Computed values

- Ni3Si (Pm-3m), Au substituting for Si, 11.1% Au: r2SCAN meta-GGA density of states within about 0.4 eV of the Fermi energy 0.843 states/eV per atom
- As2 Pd1 Zr1 (P4/nmm): rVV10 (remark: doubtful: it includes the strain energy of another functional's geometry) ΔH$_f$ -0.60 eV per atom
- As2 O3, Si atom occupying an As lattice site (site 2 of 2) in a sheet, 1 in 8: HLE17 (remark: doubtful) electron affinity χ 3.47 eV
- ordered In$_{0.2}$Al$_{0.8}$N (Imm2), neutral N vacancy (next to 3 Al and 1 In), 50-atom cell, from the pure elements: SevenNet-0 (machine-learned potential) formation enthalpy 4.02 eV
- Ge5 Se1 Sn1 Te5 (Pm), Cu atom occupying a Sn lattice site, 1 in 4: r2SCAN meta-GGA a-axis lattice constant 7.902 Å, b 4.161 Å, lattice constant c 10.27 Å, avg. dopant–NN distance (6 neighbors) 3.045 Å, relative change in volume per atom -0.983 %
- ZrPd6Au2 (C2/m), (100) surface, 4.2 Å film: r2SCAN meta-GGA mean nearest-neighbor separation 2.715 Å, slab thickness d between the centres of the outermost atoms 2.954 Å, shortest interatomic distance 2.559 Å
- (010)-oriented ordered TiNiGe$_{0.5}$Si$_{0.5}$ surface (Pmc2$_1$), 14.0 Å film: r2SCAN meta-GGA WF 3.92 eV
- Pd13 W3 (Amm2), Hf atom occupying a W lattice site (next to 11 Pd and 1 W), 1 in 6: optB88-vdW density of states within about 0.4 eV of the Fermi energy 0.735 states/eV per atom